First-principles data

formula & symmetry & case & functional & result & measured \\
\hline
ScB3S6 & P2/m & - & r²SCAN+rVV10 & density 2.60 g cm⁻³; formation energy with respect to competing phases 165 meV per atom; E$_{coh}$ 4.91 eV/atom & - \\
LiS$_3$Zr$_2$ & P6$_3$/mmc & - & r²SCAN & density 4.48 g cm⁻³; formation energy with respect to competing phases 68 meV per atom; E$_{coh}$ 5.36 eV/atom; density of states at the Fermi energy 0.40 per eV per atom & - \\
hexagonal ReB2 & P63/mmc & - & GGA-PBEsol & density 12.80 g cm⁻³; formation energy with respect to competing phases -90 meV per atom; density of states at the Fermi energy 0.21 per eV per atom & density 12.68 g/cm³ (hexagonal, theoretical density from lattice) \\
Co$_2$CuFeO$_5$ & P2$_1$/m & - & r²SCAN+U & density 6.01 g cm⁻³; formation energy with respect to competing phases 82 meV per atom & - \\
Ba$_2$C$_2$Os & Pnnm & - & r²SCAN & density 6.78 g cm⁻³; formation energy with respect to competing phases 39 meV per atom; E$_{coh}$ 5.54 eV/atom; density of states at the Fermi energy 0.10 per eV per atom & - \\
CoCuGaPd$_5$S$_2$ & C222 & - & GGA-PBEsol & density 9.42 g cm⁻³; formation energy with respect to competing phases 156 meV per atom; density of states at the Fermi energy 0.55 per eV per atom & - \\
Mn2GeWO6 & P1 & - & r²SCAN+U & density 6.87 g cm⁻³; formation energy with respect to competing phases 95 meV per atom & - \\
NdO$_6$RbTa$_2$ & P-62c & - & r²SCAN & density 8.43 g cm⁻³; formation energy with respect to competing phases 260 meV per atom & - \\
CuO$_4$Sc$_2$ & P2/c & - & r²SCAN & density 4.05 g cm⁻³; formation energy with respect to competing phases 139 meV per atom; E$_{coh}$ 6.17 eV/atom & - \\
ZnGa2TiO6 & P63mc & - & r²SCAN & density 5.46 g cm⁻³; formation energy with respect to competing phases 30 meV per atom; E$_{coh}$ 5.26 eV/atom & - \\
Gd$_2$MgO$_4$ & Cmce & - & r²SCAN & density 7.19 g cm⁻³; formation energy with respect to competing phases 162 meV per atom; E$_{coh}$ 6.36 eV/atom & - \\
Mo4C3 & Pmn21 & no spin & r²SCAN & density 8.85 g cm⁻³; E$_{coh}$ 6.59 eV/atom; density of states at the Fermi energy 0.366 per eV per atom & - \\
Cu$_2$O$_5$Ti & P1 & - & r²SCAN & density 4.74 g cm⁻³; formation energy with respect to competing phases 49 meV per atom; E$_{coh}$ 4.92 eV/atom; density of states at the Fermi energy 0.07 per eV per atom & - \\
GaSnNO4 & Pc & - & r²SCAN+rVV10 & density 5.12 g cm⁻³; formation energy with respect to competing phases 28 meV per atom; E$_{coh}$ 4.85 eV/atom & - \\
InN$_5$Ti$_3$ & P-1 & - & r²SCAN & density 3.79 g cm⁻³; formation energy with respect to competing phases 88 meV per atom; E$_{coh}$ 5.75 eV/atom; density of states at the Fermi energy 0.28 per eV per atom & - \\
MoNiO$_3$ & R3c & - & r²SCAN+U & density 6.26 g cm⁻³; formation energy with respect to competing phases 83 meV per atom & - \\
rutile-type tellurium dioxide & - & - & r²SCAN+rVV10 & density 6.15 g cm⁻³; formation energy with respect to competing phases 332 meV per atom; E$_{coh}$ 3.52 eV/atom & TeO2 (P41212): cohesive energy 3.57 eV per atom (heats of formation); TeO2 (tetragonal, P41212): density 5.99 g/cm³ (298 K, X-ray density) \\
Ca2TiSe4 & Immm & - & r²SCAN & density 4.42 g cm⁻³; formation energy with respect to competing phases 197 meV per atom; E$_{coh}$ 4.40 eV/atom; density of states at the Fermi energy 0.05 per eV per atom & - \\
As$_4$F$_{25}$Fe$_2$O & Pmc2$_1$ & - & r²SCAN+U+rVV10 & density 3.57 g cm⁻³; formation energy with respect to competing phases 61 meV per atom & - \\
Ca$_2$TaTe$_4$ & P-1 & - & r²SCAN & density 5.78 g cm⁻³; formation energy with respect to competing phases 57 meV per atom; E$_{coh}$ 4.25 eV/atom; density of states at the Fermi energy 0.19 per eV per atom & - \\
Sn2VO6 & Pbcn & - & r²SCAN+U+rVV10 & density 6.41 g cm⁻³; formation energy with respect to competing phases 38 meV per atom & - \\
As$_2$CdRbTi & I-4m2 & - & r²SCAN & density 4.81 g cm⁻³; formation energy with respect to competing phases 122 meV per atom; E$_{coh}$ 3.07 eV/atom; density of states at the Fermi energy 0.56 per eV per atom & - \\
C$_2$TiU$_2$ & C2/m & - & r²SCAN & density 12.66 g cm⁻³; formation energy with respect to competing phases 130 meV per atom; E$_{coh}$ 6.58 eV/atom; density of states at the Fermi energy 0.74 per eV per atom & - \\
Ag$_5$S$_4$Ti & P-1 & - & r²SCAN+rVV10 & density 5.88 g cm⁻³; formation energy with respect to competing phases 44 meV per atom; E$_{coh}$ 3.78 eV/atom & - \\
Be$_{12}$O$_{21}$Sb$_4$ & P1 & - & r²SCAN & density 4.52 g cm⁻³; formation energy with respect to competing phases -5 meV per atom; E$_{coh}$ 5.54 eV/atom & - \\
PdPS & Pbcn & - & r²SCAN+rVV10 & density 5.18 g cm⁻³; formation energy with respect to competing phases -60 meV per atom; E$_{coh}$ 4.20 eV/atom & density 5.23 g/cm³ (single crystal, from lattice constants, X-ray diffraction) \\
Sc2Ge3N6 & P21/m & no spin & r²SCAN & density 4.85 g cm⁻³; E$_{coh}$ 5.23 eV/atom & - \\
Te2S3 & C2 & - & r²SCAN+rVV10 & density 4.07 g cm⁻³; formation energy with respect to competing phases 26 meV per atom; E$_{coh}$ 2.82 eV/atom & - \\
LaMn$_2$Si$_2$ & I4/mmm & - & r²SCAN & density 5.48 g cm⁻³; formation energy with respect to competing phases -80 meV per atom; E$_{coh}$ 4.58 eV/atom; density of states at the Fermi energy 0.58 per eV per atom & - \\
BiLa$_2$PtSb & P-6m2 & - & r²SCAN+D4 & density 8.72 g cm⁻³; formation energy with respect to competing phases 151 meV per atom; density of states at the Fermi energy 0.02 per eV per atom & - \\
Sr3GaSb3 & Cmce & no spin & r²SCAN & density 4.82 g cm⁻³; E$_{coh}$ 3.33 eV/atom & Sr3GaSb3 (P21/c): density 4.92 g/cm³ (theoretical density from unit cell) \\
La$_2$N$_3$Sc & C2/m & - & r²SCAN & density 6.19 g cm⁻³; E$_{coh}$ 6.05 eV/atom & - \\